First-principles data

At the HSE06 level, a Rh_{Ge} center in rutile GeO2 (charge +1, spin 1, about D2h symmetry, nucleus: Ge with 6 O at 1.85 to 1.91 Å, 2.93 Å from the atom with the most spin, mean of 2 alike) shows a germanium-73 quadrupole coupling constant (QCC) of 19.2 MHz, a quadrupolar asymmetry parameter ηQ of 0.68, a net spin within the atom's Voronoi cell of -0.004 electrons, a s-orbital spin population in the atom's PAW sphere of -0.002 electrons and a site-projected net spin of p character (PAW sphere) of -0.003 electrons.